Within DFT (r2SCAN), FeNb15O11 in P4/mmm is found to have an energy above the convex hull of competing phases of 71 meV per atom and a density of states at the Fermi level of 0.44 per eV per atom.
Mn3Ni24Ge4Sb in Pm-3m was studied in DFT (r2SCAN), where its energy above the convex hull of competing phases equals 33 meV per atom and its density of states at the Fermi level equals 0.61 per eV per atom.
Within DFT (r2SCAN), Ru2WO6 in P21/c is found to have an energy above the convex hull of competing phases of 22 meV per atom and a density of states at the Fermi level of 0.13 per eV per atom.
Within r2SCAN+U+rVV10, Ni2SnRuO6 in P21/m is found to have an energy above the convex hull of competing phases of 61 meV per atom and a density of states at the Fermi level of 0.13 per eV per atom.
Within DFT (r2SCAN), CaAg2WS4 in P-1 is found to have an energy above the convex hull of competing phases of 40 meV per atom.
Cu2ZnMnIn2O6 in Pm was studied in r2SCAN+U, where its energy above the convex hull of competing phases equals 35 meV per atom.
Within r2SCAN+U, Na2CuCoF7 in C2/c is found to have an energy above the convex hull of competing phases of 4 meV per atom.
KBi2VO6 in Cc was studied in r2SCAN+rVV10 (remark: with spin-orbit coupling), where its energy above the convex hull of competing phases equals 31 meV per atom.
Within DFT (r2SCAN), Be7Ni8Cr14Sn2O40 in Pm is found to have an energy above the convex hull of competing phases of 85 meV per atom.
Y11Sb5O28 in Pm was studied in DFT (r2SCAN), where its energy above the convex hull of competing phases equals 18 meV per atom.
CoCrZrO5 in P21/c was studied in r2SCAN+U, where its energy above the convex hull of competing phases equals 82 meV per atom.
Co2Pd3Zn4 in I4/mmm was studied in DFT (r2SCAN), where its energy above the convex hull of competing phases equals 31 meV per atom and its density of states at the Fermi level equals 0.38 per eV per atom.
ScPtAs in F-43m was studied in r2SCAN+rVV10 (remark: with spin-orbit coupling), where its energy above the convex hull of competing phases equals 41 meV per atom.
Na4Mg4Pb3 in C2/m was studied in DFT (r2SCAN), where its energy above the convex hull of competing phases equals 26 meV per atom and its density of states at the Fermi level equals 0.05 per eV per atom.
NbVO5 in P42/m was studied in DFT (r2SCAN), where its energy above the convex hull of competing phases equals 175 meV per atom.
Within DFT (r2SCAN), Eu3Dy2Si3 in I4/mcm is found to have an energy above the convex hull of competing phases of 17 meV per atom and a density of states at the Fermi level of 0.60 per eV per atom.